Crystal; Symmetry; Case; Method; Remark; Result
Ca2TaN3; Cmc21; at 600 K; r²SCAN; -; "phonon frequency at 50% of cumulative κ_lat (grain size 100 nm) 80 cm⁻¹; phonon frequency at 90% of cumulative κ_lat (grain size 100 nm) 217 cm⁻¹"
tetragonal MgGa₂Te₄; #121; -; r2SCAN and r2SCAN+rVV10; signs depend on the cell's orientation; "linear electrooptic coefficient r63 (electronic only) 3.97 pm/V; linear electrooptic coefficient r41 (electronic only) 4.28 pm/V"